When a kink in a step parallel to the [001] direction on the (110) facet of cubic W (Im-3m, #229) (unreconstructed, from the vicinal (10 5 -1) surface with kinks 7.9 Å apart and terraces 6.7 Å wide) is calculated with DFT (PBEsol) (remark: the same calculation in r2SCAN+rVV10 missed its lab check; negative in at least one functional, perhaps from numerical error or the kinks' interaction), the kink formation energy is -31 meV.
When an O atom (bonded to 1 In and 3 Zn; 1.61 Å from the defect) at interstitial H (charge -1; as a hydroxyl; nearest metals In at 2.2 Å, Zn at 2.4 Å, Zn at 2.5 Å, In at 2.5 Å and In at 2.9 Å) in amorphous In-Ga-Zn-O (In:Ga:Zn = 5:1:6) is calculated with LAK on r2SCAN geometries (remark: such values missed their lab check; a learned potential made the glass; metals trap two of the electrons, and in HSE06 such forms are almost never as stable as charge +1; includes a lasting rearrangement of the glass), the quadrupole coupling C_Q of ¹⁷O is -0.72 MHz.
We ran r2SCAN on r2SCAN+rVV10 geometries on hexagonal 2H-WS2 (P63/mmc) with W sites 4.17% occupied by Ta (7.7×10²⁰ dopants/cm³) (bulk layered crystal, periodic array of neutral dopants, at the undoped r2SCAN+rVV10 lattice, no spin-orbit coupling) (remark: not checked against measurements) and found that its Fermi level below the valence band edge is 0.396 eV and its Fermi level below the conduction band edge is 1.500 eV.
When CH3O_ads → HCHO_ads + H_ads on silicon-terminated NbSi2(10-12) is calculated with harmonic transition-state theory on RPBE//rev-vdW-DF2, the log10 of the forward rate constant in s⁻¹ (200 °C) is -3.7, the log10 of the forward rate constant in s⁻¹ (300 °C) is -0.9 and the log10 of the forward rate constant in s⁻¹ (400 °C) is 1.0.
When the gas-phase reaction MeCpH → cyclo[C(CH2)CH2CHCHCH] + H (MeCpH: 1-methylcyclopentadiene) is calculated with r2SCAN+rVV10//PBE0-D3(BJ) (remark: not checked against measurements), the reaction enthalpy at 298 K is 313.9 kJ/mol.
We ran HSE06-D3(BJ) on r2SCAN+rVV10 geometries on a stack of MoS2, WS2 and MoS2 (bottom to top) in AbA CaC AcA stacking (sites lettered from the bottom, anions in capitals, strained to a common lattice) (remark: not checked against measurements) and found that its electrostatic potential step (vacuum above minus below) is 50.4 mV and its out-of-plane 2D polarization (positive upward) is 0.446 pC/m.
When N in place of O at the 180° domain wall on (100) in polar orthorhombic (Pca21) Hf0.5Zr0.5O2 (with the tetragonal pattern kept and the polar layers in register, cations ordered in planes that alternate along c, charge -1, defect at (0.25, 0.75, 0.25) of the non-polar parent's cell, 3-fold O site, one defect per 51 Å² of wall) is calculated with LDA on r2SCAN+rVV10 geometries (remark: not checked against measurements; uncorrected for its images' field, which can attract the wall), the size of its energy difference between the two domains is 0.027 eV.
When the removal of one surface atom as SiF4(g) on α-cristobalite SiO2(101) hydroxylated with 4.9 single silanols per nm², with F in place of 4.9 OH per nm² (1.63 nm² cell) is calculated with RPBE//r2SCAN+rVV10 (remark: not checked against measurements; an upper bound), the removal energy (at the easiest site found, with any ligands taken from the surface) is 10.10 eV.
We ran PBEsol on r2SCAN geometries on one impact of a neutral 6.8 eV Xe atom on clean (111) surface of platinum (incident at 45° from the normal, on a line that passes 0.97 Å from Pt at the top and 1.34 Å from Pt at the top, slab at 0 K, at the moment of the greatest force on the projectile) (remark: not checked against measurements; one trajectory, not a mean) and found that its potential energy (relative to the slab at rest and the projectile far away) is 2.23 eV.
When the reaction 2 Ru(EtCp)2(g) + 3 SiH2Cl2(g) → Ru2Si3(s) + 4 cyclo[C(CHCH3)CHCHCHCH](g) + 2 H2(g) + 6 HCl(g) is calculated with RPBE//rev-vdW-DF2 (remark: this method missed its lab check, putting depositions too far uphill), the electronic reaction energy is 5.43 eV, the reaction free energy with each gas at 1 bar (200 °C) is -0.16 eV, the reaction free energy with each gas at 1 bar (300 °C) is -1.17 eV and the reaction free energy with each gas at 1 bar (400 °C) is -2.20 eV.
We ran r2SCAN+rVV10 on the reaction Si-C + H2O → Si-OH + H-C of one molecule with one Si-C bond in H-free a-SiO_xC_y with 9 at.% C (cell composition Si42C10O64) (at one 1.98 Å bond picked for a low product, with the attacked Si bonded to 3 O and 1 C, and the leaving C to 4 Si at angles of 108°, 108° and 120° to the bond) (remark: barely checked against measurements; the glass is a bond-switching model; other bonds change too; probably about 0.2 eV too low, to judge by coupled cluster on molecules; the highest of 3 saddles; includes the molecule's move from another atom, where it may react more easily; a higher saddle may lie on the way) and found that its activation barrier (from the molecule's lowest state beside the bond) is 1.30 eV.
We ran r2SCAN meta-GGA on a Ga atom (bonded to 4 O; 3.29 Å from the defect) at an O vacancy (charge +2; the missing O was bonded to 1 In and 2 Zn; nearest metals In at 2.1 Å, Zn at 2.3 Å, Zn at 3.0 Å, Ga at 3.3 Å and Zn at 3.4 Å) in amorphous In-Ga-Zn-O (In:Ga:Zn = 1:3:6) (remark: not checked against measurements; a learned potential made the glass; without the cell's charged background, about 0.2 eV higher per unit of positive charge; with the core hole its sign may differ) and found that its initial-state Ga 1s binding-energy shift (relative to its element's mean in the defect-free film) is 0.51 eV and its initial-state Ga 1s binding-energy shift (relative to the same atom without the defect) is 0.17 eV.
We ran LAK with a full core hole on r2SCAN geometries on an O atom (neighbours Ga at 1.83 Å (which has 4 O), Zn at 2.05 Å (5 O), Zn at 2.20 Å (5 O), In at 2.27 Å (6 O); 3.55 Å from the defect) at an O vacancy (charge +2; the missing O was bonded to 1 In, 2 Ga and 1 Zn; nearest metals In at 2.4 Å, Ga at 2.5 Å, Zn at 2.5 Å, Ga at 2.7 Å and Ga at 3.3 Å) in amorphous InGaZnO4 of low density (5.53 g/cm³) (1 eV broadening, energy scale calibrated to ZnO's measured peak) (remark: such values missed their lab check; a learned potential made the glass) and found that its peak energy of the O K-edge absorption (5th of 5 peaks) is 543.3 eV.
When the band of the antisymmetric C-F stretch of CF bonded to C and two F (mixed with the skeletal bend at C bonded to C and three F; the lower in wavenumber of 2 such; one mode per cell) at the reacting site after the step OH* + CF3COOH → O2CCF3* + H2O on hydroxylated (-111) surface of monoclinic HfO2 with 2.3 terminal OH/nm² and 2.3 bridging OH/nm² (1.3 nm² cell) is calculated with r2SCAN+rVV10 (remark: not checked against measurements; the product may have lower forms), the infrared intensity (per cell, field normal to the surface) is 6.4 km/mol.
When Mo self-diffusion along the Σ11 (332)[1-10] symmetric tilt grain boundary in bcc Mo is calculated with RPBE (remark: the same calculation in r2SCAN missed its lab check), the migration barrier of the Mo vacancy (along [1-10]) is 1.19 eV, the migration barrier of the Mo vacancy (along [11-3]) is 0.82 eV, the migration barrier of the Mo self-interstitial (along [1-10]) is 0.68 eV and the migration barrier of the Mo self-interstitial (along [11-3]) is 0.48 eV.
We ran LAK on r2SCAN geometries on the nearest metal to an H on metal at an O vacancy holding one H (charge -1; with two electrons trapped on metals) in amorphous ternary oxide containing indium and gallium in a mole ratio of 3 to 1 (remark: such values missed their lab check; a learned potential made the glass; most sites may ionize in a larger cell; some sites include a lasting rearrangement of the glass; most sites are probably less stable than at charge +1) and found that its size of the quadrupole coupling C_Q of ⁷¹Ga (mean over 5 sites where that is Ga) is 16.3 MHz, its size of the quadrupole coupling C_Q of ⁷¹Ga (lowest of 5 sites where that is Ga) is 10.7 MHz, its size of the quadrupole coupling C_Q of ⁷¹Ga (highest of 5 sites where that is Ga) is 22.9 MHz and its scatter (1σ) of the size of the quadrupole coupling C_Q of ⁷¹Ga (over 5 sites where that is Ga) is 4.5 MHz.
When Pd at the Si position (Pd_Si) in sinoite (Si2ON2) is calculated with DD-RSH-CAM (remark: less sure for a partly filled d or f shell; the host's gap may be too wide), the transition level above valence band (-2/-3) is 6.41 eV, the transition level below conduction band (-2/-3) is 1.70 eV, the transition level above valence band (-3/-4) is 6.66 eV and the transition level below conduction band (-3/-4) is 1.44 eV.
When Si-O bond breaking by the HF/H3O⁺ pair in the water-solvated Si(OSiH3)2(CH3)-OSiH3 cluster model of a low-dielectric-constant organosilicate (3 further explicit waters, etchant at 1 mol/L, its parts already together, an alternative to the lowest path found, associative path) is calculated with PBE0-D3(BJ)/SMD//B3LYP-D4 (remark: this method missed its lab check), the Gibbs energy barrier at 25 °C (largest rise from the reactants or any minimum reached first) is 90.3 kJ/mol.
We ran transition-state theory on optB88-vdW//r2SCAN+rVV10 on the reaction [C2H3O2]* + MoO2Br2 → Br* + [C2H3O2]MoO2Br at a full inhibitor layer of acetic acid (bound by AcOH + NH2* → C2H3O2* + NH3; 4.3 per nm²) on amorphous Si3N4, surface groups: 4.3 NH2/nm² + 4.3 NH/nm² (1.16 nm² cell, gas at 10 Pa) (remark: not checked against measurements; from a constrained structure, not a true saddle; its edge-sharing tetrahedra may be unusually reactive; one patch of a glass that a learned potential made; the slab has a lower form; with estimated vibrations) and found that its log10 of the rate constant of the reaction from the adsorbed state in s⁻¹ (400 °C) is -5.1.
We ran ωB97M-V//PBE0-D3(BJ) on the gas-phase reaction BCl3 + H2O → BCl2(OH) + HCl (remark: not checked against measurements; the barrier from the reactants' complex may be much higher) and found that its activation enthalpy at 298 K (one step, from separated reactants) is 37.9 kJ/mol, its Gibbs energy of activation at 298 K and 1 bar (one step, from separated reactants) is 79 kJ/mol, its Gibbs energy of activation at 500 K and 1 bar (one step, from separated reactants) is 107 kJ/mol and its Gibbs energy of activation at 700 K and 1 bar (one step, from separated reactants) is 135 kJ/mol.
When adsorbed SiCl4 on a bare β-Mo2N (001) surface (coverage 0.69 per nm², intact) is calculated with r2SCAN+rVV10 (remark: this method missed its lab check; partly dissociated, with a bond stretched by over 18%; the surface is metastable, as it has a lower form; at best metastable, as a reacted form is lower in r2SCAN+rVV10), the adsorption energy (negative if bound) is -2.30 eV.
When the reaction RuCp2 → C10H9Ru* + H* (by C-H scission; RuCp2 = bis(cyclopentadienyl)ruthenium) at a full inhibitor layer of bis(dimethylamino)dimethylsilane (bound by SiMe2(NMe2)2 → SiC6H17N2* + ½ H2; 1.9 per nm²), less one molecule per cell, on bare Ru(0001) (1.57 nm² cell) is calculated with r2SCAN+rVV10 (remark: not checked against measurements; the top may be a constrained point on the way into the layer), the transition-state energy (relative to the separated reactants) is -0.65 eV and the shift of the transition-state energy by the inhibitor (inhibited less uninhibited surface, each at its best site) is 1.42 eV.
We ran HISS on a silicon dangling bond back-bonded to three oxygen atoms near the interface of SiO2 with Si0.75Ge0.25(110) coherently strained to Si (4.3 Å into the amorphous SiO2 from interface 2, total charge 0, reaction: Si• + NH3 → Si-NH2 + H) (remark: one path at one site in one model; the bonds that change differ from those named; an end point may not be fully relaxed; not checked against measurements) and found that its energy of the transition state relative to the neutral dangling bond alone and NH3 in the gas is 0.43 eV.
We ran PBE0-D3(BJ)//ωB97X-D3(BJ) on the gas-phase dissociative electron attachment e⁻ + SiMeI2 → SiMeI + I⁻ (remark: not checked against measurements) and found that its thermochemical threshold energy at 0 K is -0.80 eV.
We ran transition-state theory with Eckart tunneling on ωB97M-V//ωB97X-D3(BJ) on the gas-phase protolysis Cu(acac)2 + HI → Cu(acac)I + Hacac (Hacac: acetylacetone (enol), acac: acetylacetonate) (remark: this method missed its lab check on rates; overstated, as the saddle lies below the reactants) and found that its log10 of the rate constant in cm³ molecule⁻¹ s⁻¹ (100 °C, high-pressure limit) is -13.9, its log10 of the rate constant in cm³ molecule⁻¹ s⁻¹ (200 °C, high-pressure limit) is -13.9, its log10 of the rate constant in cm³ molecule⁻¹ s⁻¹ (300 °C, high-pressure limit) is -13.9 and its log10 of the rate constant in cm³ molecule⁻¹ s⁻¹ (400 °C, high-pressure limit) is -13.9.
When the gas-phase dissociation SiEtCl3⁻ → SiCl3⁻ + C2H5 is calculated with ωB97M-V//ωB97X-D3(BJ) (remark: not checked against measurements), the dissociation energy at 0 K is 1.15 eV.
When the reaction Si-CH3 + HF → Si-F + CH4 of one molecule with one Si-CH3 bond in organosilicate glass (SiCOH) with one methyl group to each Si (modelled as Si22C22O33H66) (mean over 3 typical bonds) is calculated with r2SCAN+rVV10 (remark: this method missed its lab check on reaction energies; the glass is a bond-switching model), the reaction energy (from the free gas and the empty glass, with the by-product removed to the gas, negative if favourable) is -1.60 eV.
When the aqueous-phase complex formation step [MnF2(H2O)4]⁺ + F⁻ ⇄ [MnF3(H2O)3] + H2O is calculated with r2SCAN-D4/SMD//B3LYP-D4 with 12 explicit outer waters (remark: the same calculation in ωB97M-V/SMD missed its lab check; the method's mean absolute error on like measurements is 1.9 log units), the log10 of the binding constant at 25 °C is 1.7.
We ran ωB97M-V//ωB97X-D3(BJ) on gaseous IrH(PF3)2 (name: hydridobis(trifluorophosphine)iridium) and found that its Ir 5d share of the orbital emptied by vertical ionization is 75 %, its Ir 6s share of the orbital emptied by vertical ionization is 10 %, its P 3p share of the orbital emptied by vertical ionization is 7 % and its root-mean-square radius of the orbital emptied by vertical ionization is 1.4 Å.
When the reaction Mo(NMe2)4 → Mo(NMe2)3* + NMe2* (Mo(NMe2)4 = tetrakis(dimethylamido)molybdenum) on clean cobalt (0001) surface (0.84 nm² cell, gas at 10 Pa) is calculated with transition-state theory on rev-vdW-DF2//r2SCAN+rVV10 (remark: this method missed its lab check on sticking probabilities; crowded by its periodic images; the product can fall back, so it assumes a further step that takes 1 s), the log10 of the net rate per site in s⁻¹, ignoring competing reactions (150 °C) is 1.7, the log10 of the net rate per site in s⁻¹, ignoring competing reactions (250 °C) is 1.6, the log10 of the net rate per site in s⁻¹, ignoring competing reactions (350 °C) is 1.5 and the log10 of the net rate per site in s⁻¹, ignoring competing reactions (450 °C) is 0.0.
We ran HSE06 hybrid DFT on an interstitially incorporated O2 molecule in amorphous indium-zinc oxide (In:Zn molar ratio of 2:1) (mean over sites beside voids) (remark: a learned potential made the glass; not checked against measurements, and a related check on crystals missed) and found that its effective correlation energy U is 0.37 eV.
When interstitial S in Al3Sc (Pm-3m) is calculated with PBEsol + defect scattering theory (remark: not checked against measurements; a host atom left its site as it relaxed), the residual resistivity in the dilute limit is 22.3 μΩ cm per at.%.